Simulation summary

| Crystal | Space group | System | Functional | Remark | Result | expt. |
|---|---|---|---|---|---|---|
| ZrHfAl4C5 | R3m | +1.5% uniaxial strain along [11-20] | MACE-MPA-0 (machine-learned potential) | - | energy relative to the unstrained structure 2.372 meV per atom; σ_uniaxial (tensile > 0) 4.116 GPa | - |
| Cd4SSe2Te | Cm | - | DFT (PBE) | - | harmonic mean of the directional hole effective masses 0.157 mₑ | - |
| AlGa3SbPAs2 | Pm | +1.5% biaxial strain in the (001) plane, other dimensions held | DFT (PBEsol) | - | mean nearest-neighbour (NN) spacing 2.458 Å; shortest Al–X distance (X in the first shell) 2.412 Å; maximum distance from Al to its first-shell neighbors 2.510 Å | - |
| ZnGeBr6 | - | sheet | DFT (PBE) | - | lowest optical phonon frequency at Γ (imaginary shown as negative) 49.14 1/cm | - |
| Ge4S2SeTe | Pm | +2% biaxial strain in the (001) plane | rev-vdW-DF2 | doubtful | energy relative to the unstrained structure 4.767 meV per atom | - |
| Li2NaO3 | Amm2 | - | MACE-MPA-0 (machine-learned potential) | - | formation energy per atom -1.4 eV atom⁻¹ | - |
| TaCs3O8 | I-42m | +3% biaxial strain in the (110) plane | DFT (PBEsol) | - | calculated lowest direct bandgap 3.133 eV | - |
| ZnGeS2 | R-3m | - | DFT (PBEsol) | - | a 3.690 Å; unit cell dimension c 17.77 Å; crystallographic density Dx 4.806 g/cm³; mean nearest-neighbour (NN) spacing 2.567 Å | - |
| SnGeSSe | P3m1 | - | DFT-LDA | - | compression modulus 32 GPa | - |
| Al2Ga2PSb3 | Pm | +1.5% biaxial strain in the (001) plane | MACE-MPA-0+D3(BJ) (machine-learned potential) | - | energy relative to the unstrained structure 4.205 meV per atom; mean in-plane normal stress in the tension-positive convention 1.661 GPa | - |
| Pt5La | P6/mmm | - | r2SCAN meta-GGA | doubtful: it includes the strain energy of another functional's geometry | formation energy per atom -0.8 eV atom⁻¹ | - |
| AgCoMo3Nb3 | R3 | -0.75% biaxial strain in the (0001) plane | DFT (PBE) | - | a 7.096 Å; unit cell dimension c 8.871 Å; crystallographic density Dx 9.445 g/cm³; mean nearest-neighbour (NN) spacing 2.542 Å; shortest Ag–X distance (X in the first shell) 2.823 Å; maximum distance from Ag to its first-shell neighbors 2.851 Å | - |
| ordered In0.5Ga0.5P | P3m1 | +1% uniaxial strain along [11-20] | DFT (PBEsol) | - | a 3.988 Å; unit cell dimension c 13.18 Å; crystallographic density Dx 4.481 g/cm³; mean nearest-neighbour (NN) spacing 2.421 Å; shortest P–X distance (X in the first shell) 2.358 Å; maximum distance from P to its first-shell neighbors 2.548 Å | - |
| β-SiC | - | - | GW (G₀W₀@PBE) | - | calculated band gap Eg 2.2 eV | band gap = 2.3 eV (β (cubic, 3C)) |
| VTiMo2O8 | Pmmm | - | DFT-LDA | - | total magnetic moment per atom 0.2 μB/atom | - |
| SiSb | P-6m2 | - | r2SCAN meta-GGA | doubtful: it includes the strain energy of another functional's geometry | formation energy per atom 0.8 eV atom⁻¹ | - |
| AlN | P63/mmc | - | DFT-LDA | - | calculated band gap Eg 4.9 eV | AlN (2H, P63mc): band gap = 6.2 eV (300 K) |
| ordered Ta2Se0.5Te0.5 | - | 2D sheet, +2.25% uniaxial strain in its plane, at right angles to a shortest lattice vector | WC | - | density of states within about 0.2 eV of the Fermi energy 0.732 states/eV per atom | - |
| ordered In0.5Ga0.5Se | P-6m2 | - | SevenNet-l3i5+D3(BJ) (machine-learned potential) | - | C44 6.66 GPa; ν (Hill average) 0.329 | - |
| GaAlCu2O4 | P-3m1 | - | DFT (PBE) | - | effective mass of electrons 0.52 mₑ | - |
| YScN2 | P2/m | - | DFT (PBE) | - | total energy with respect to the C2/m-ordered phase 25.16 meV per atom | - |
| IrNiSi | F-43m | - | PET-OMat-S (machine-learned potential) | - | formation energy per atom 0.0 eV atom⁻¹ | - |
| Sr2K2Si2O7 | P-3 | - | SevenNet-0 (machine-learned potential) | without LO-TO splitting | highest phonon wavenumber at q = 0 (without LO–TO splitting) 975 1/cm | - |
| Pb3SnSe4 | Pm-3m | - | DFT (PBEsol) | - | a 6.059 Å; crystallographic density Dx 7.884 g/cm³; mean nearest-neighbour (NN) spacing 3.030 Å | - |